| crystal | symmetry | system | method | remark | ΔH_f [eV per atom] |
|---|---|---|---|---|---|
| Hf2ZrTaO8 | C222 | - | r2SCAN meta-GGA | doubtful: it includes the strain energy of another functional's geometry | -3.5 |
| monoclinic ordered Sn0.5Si0.5O2 | P21 | - | r2SCAN meta-GGA | doubtful: it includes the strain energy of another functional's geometry | -2.3 |
| tetragonal ordered Ba0.5Sr0.5O2 | I422 | - | GGA-PBE | - | -1.7 |
| Sn3Si2 | Cm | - | SevenNet-0 (machine-learned potential) | - | 0.1 |
| orthorhombic ordered NbTi0.5Hf0.5O4 | Pmmm | - | GGA-PBE | doubtful: it includes the strain energy of another functional's geometry | -3.0 |
| orthorhombic GdRhAgIn3 | Pmma | - | PBE+U | - | -0.4 |
| trigonal ordered HgGaS0.5Se1.5 | P3m1 | - | DFT-LDA | doubtful: it includes the strain energy of another functional's geometry | -0.2 |
| MoCoP2 | P-3m1 | - | MACE-MPA-0 (machine-learned potential) | - | -0.6 |
| rhombohedral InSbSeTe2 | R3m | - | DFT-LDA | - | -0.3 |
| WTaS4 | - | nanosheet | vdW-DF-cx | - | -1.1 |
| orthorhombic HgPdO2 | Pmna | - | GGA-PBE | - | -0.4 |
| rhombohedral BiInN2 | R-3m | - | PET-OMat-S (machine-learned potential) | - | 0.5 |
| orthorhombic KScZr2O6 | Amm2 | - | r2SCAN+D3(BJ) | doubtful: it includes the strain energy of another functional's geometry | -3.3 |
| orthorhombic MnCu7Bi4 | Amm2 | - | SCAN | doubtful: it includes the strain energy of another functional's geometry | 0.1 |
| monoclinic Sc5Al2N7 | C2/m | - | GGA-PBEsol | - | -1.8 |
| orthorhombic ordered TiVSi1.5Ge0.5 | Pmm2 | - | GGA-PBE | doubtful: it includes the strain energy of another functional's geometry | -0.4 |